1. HfTiNbN3 in P3m1: GGA-PBEsol average DOS within approximately ±0.2 eV of the Fermi level 0.379 states/eV per atom
2. LuOSbZn in P4/nmm: MACE-MPA-0 (machine-learned potential) (remark: doubtful: it relaxed to a cell whose proportions differ from the given one's by over 8%; without LO-TO splitting) highest-frequency Γ mode without LO–TO splitting 451 cm⁻¹
3. HfAl8 in I4/mmm: r²SCAN+D3(BJ) average DOS within approximately ±0.2 eV of the Fermi level 0.421 states/eV per atom
4. lead cadmium telluride Pb₄CdTe₅ in P6̄m2: GGA-PBEsol (remark: doubtful: the gap is so narrow that the bands may be crossed or inverted) theoretical lowest direct bandgap 0.717 eV
5. MnRu₅Ga₄ intermetallic in P4/mmm, lattice parameters set to MnCo₅Ga₄ values: optB86b-vdW average DOS within approximately ±0.2 eV of the Fermi level 0.647 states/eV per atom, spin polarization ratio near the Fermi energy 20.38 %, maximum site-projected spin moment 2.192 Bohr magnetons
6. La₃AuGa₅ intermetallic in P6̄2m: GGA-PBEsol ΔEf -0.6 eV per atom
7. AgAl₅ intermetallic in P4/mmm: HSE06 theoretical energy band gap 0.0 eV
8. C₈H₄Cl₂N₂ in C2/c, at a pressure of 2 GPa: r²SCAN+D3(BJ) longest C bond length in the first coordination shell 1.425 Å, ΔV/V -11.05 %